DFT results

formula, symmetry, theory, result
orthorhombic Zn3Y2Ge, No. 69, r²SCAN, EFG Vzz (Ge) 0.82 ×10²¹ V/m²; quadrupole asymmetry parameter for germanium 0.18; Ge quadrupolar coupling constant CQ (absolute value) 3.87 MHz; highest-frequency Ge NQR line 0.644 MHz
NaCa2Al4(CO3)4(OH)8Cl, P4/nmm, r2SCAN+rVV10, valence-band separation Ev1 − Ev2 0.00 eV
orthorhombic Tb2BaO4, No. 62, r²SCAN, EFG Vzz (Ba) -9.41 ×10²¹ V/m²; quadrupole asymmetry parameter for barium 0.22; Ba quadrupolar coupling constant CQ (absolute value) 53.7 MHz; highest-frequency Ba NQR line 27.1 MHz
orthorhombic Zn5RhLa6, No. 71, r²SCAN, g(EF) 0.69 per eV per atom
orthorhombic TiBrCl2, No. 38, r2SCAN+U+rVV10, T_ord (mean field) 619 K; ΘCW -459 K; magnon band width 361 meV; spin-wave velocity along the fastest direction 160 km/s
Ba3Sb2Se7, C2/c, r2SCAN+rVV10, DOS effective mass md* of the conduction band 1.8 m0; 300 K effective density of conduction-band states NC 6.2e+19 cm⁻³; energy distance from the lowest conduction band to the next 0.00 eV; hole eff. mass 4.4 m0; hole density-of-states effective mass 6.0 m0; Nv at 300 K 3.7e+20 cm⁻³
monoclinic Sb2OF8, No. 12, r2SCAN+rVV10, hole density-of-states effective mass 7.4 m0; Nv at 300 K 5e+20 cm⁻³; valence-band separation Ev1 − Ev2 0.34 eV
triclinic Mg2CuTeO6, No. 1, r²SCAN, C45 1.2 GPa; C46 -2.8 GPa; C56 -6.4 GPa